Crystal  Symmetry  System  Theory  Result
intermetallic RhCo₆Ni₂Al₃  Fmmm  point defect Nᵢ⁰, cell size N_atoms = 36  r²SCAN  density of states within about 0.4 eV of the Fermi level 0.713 states/eV per atom; spin polarisation near the Fermi level -52.69 %; net spin moment of the cell 33.49 μB; largest spin moment on one atom 1.926 μB
intermetallic NiIn₃  P4₂/mnm  -  GAM  density of states within about 0.4 eV of the Fermi level 0.447 states/eV per atom